Calculations on a free-standing 0.7 nm thick (110) film of Nb in Im-3m (3 atomic layers, with 6.4 O atoms/nm² adsorbed in an ordered layer on the top face) with r2SCAN meta-GGA yield a z(O) − z(highest film atom) of 1.11 Å and a minimum distance between adsorbed O and its nearest Nb neighbor of 2.09 Å.

Calculations on an unsupported (001) film with a thickness of 0.57 nm, made of tantalum phosphide in I4$_{1}$md (4-atomic-layer slab, asymmetric termination, ordered O adsorption on the Ta-terminated top side at a coverage of 9 × 10¹⁴ atoms/cm²) with r2SCAN meta-GGA yield a z(O) − z(highest film atom) of 1.06 Å and a minimum distance between adsorbed O and its nearest Ta neighbor of 1.97 Å.